DFT results

Formula & Symmetry & System & Theory & Remark & Quadrupole coupling eQVzz/h of ²⁷Al [MHz] \\
\hline
wurtzite AlN & P6$_{3}$mc, No. 186 & (Zr$_\text{Al}$ + V$_\text{Al}$) complex, charge -1, spin 1/2, about C1 symmetry, nucleus: Al with 4 N at 1.87 to 1.89 Å, 1.87 Å from the atom with the most spin & r²SCAN on HSE06 geometries & the sign means little, as η is near 1 & -3.24 \\